Computed values

| compound | symmetry | system | theory | remark | result |
|---|---|---|---|---|---|
| MgZn2-type Mg$_2$Eu | - | (10$\bar{1}$0) surface, 10.8 Å slab | GGA-PBEsol | doubtful | DOS within ~0.2 eV of E$_F$ 1.112 states/eV per atom |
| monoclinic Zr$_2$TaS$_6$ | No. 12 | two-dimensional structure, thickness 1 layer | HSE06+D3(BJ) | - | DOS within ~0.2 eV of E$_F$ 0.256 states/eV per atom |
| tetragonal Pd$_7$In | No. 139 | (100) surface, 3.9 Å slab | vdW-DF-cx | - | DOS within ~0.2 eV of E$_F$ 1.620 states/eV per atom |
| orthorhombic Y$_3$Cu$_2$ | No. 65 | (100) surface, 4.4 Å slab | GGA-PBEsol | - | DOS within ~0.2 eV of E$_F$ 1.418 states/eV per atom |
| monoclinic CoAl$_2$Si$_2$ | No. 12 | - | DFT-LDA | - | DOS within ~0.2 eV of E$_F$ 0.293 states/eV per atom |
| Ta2Ni3 | P4/nmm | - | OFR2 | - | DOS within ~0.2 eV of E$_F$ 0.475 states/eV per atom |
| beta-Cr2N | P-31m | - | HSE12s | doubtful: the cells may be in different spin or electronic states, so their differences needn't come from the stated change | DOS within ~0.2 eV of E$_F$ 0.298 states/eV per atom |
| Sc3HfPd4 | R-3m | (11-20) surface, 6.9 Å film | HSE | - | DOS within ~0.2 eV of E$_F$ 0.475 states/eV per atom |
| tetragonal ZrTi$_2$Mn | No. 123 | (110) surface, 4.2 Å slab | HSE | - | DOS within ~0.2 eV of E$_F$ 0.789 states/eV per atom |
| YScSb2 | Pmmn | (100) surface, 8.4 Å film | MGGAC | - | DOS within ~0.2 eV of E$_F$ 0.100 states/eV per atom |
| CaNi4Sb2 | P42/mnm | (100) surface, 11.3 Å film | GGA-PBEsol | - | DOS within ~0.2 eV of E$_F$ 0.893 states/eV per atom |
| cubic TiV$_2$Ru | No. 216 | - | r²SCAN | - | DOS within ~0.2 eV of E$_F$ 1.143 states/eV per atom; mean magnitude of the group velocity on the Fermi surface 3.767 10⁵ m/s |